First-principles data

carbon in #227, decohesion at a (111) layer of interstitial hydrogen atoms, 36.48 H atoms/nm² (2 per primitive in-plane cell), charge-neutral supercell, cleaved between atomic layers 1.54 Å apart by r2SCAN meta-GGA (remark: not checked against measurements; the guests by themselves already part the crystal) => change in work of separation per H solute atom vs. the undoped crystal, without surface relaxation -1.95 eV, critical cleavage stress σc for rigid separation 0.50 GPa, relative change in peak traction with respect to the pure crystal -99.5 %
Cu in Fm-3m, cleavage through a sheet of interstitial H in the (111) plane, 2.01 H per nm² or 1 per 9 primitive cells of the plane, neutral cell, cut between atomic planes 2.06 Å apart by RPBE on rescaled r²SCAN geometries (remark: not checked against measurements) => change in work of separation per H solute atom vs. the undoped crystal, without surface relaxation -0.52 eV, rigid-block cohesive strength estimated at the separation of maximum traction in r2SCAN 16.7 GPa, peak traction change Δσ_max/σ_max,0 relative to the pure crystal (estimated at the r²SCAN peak opening) -3.6 %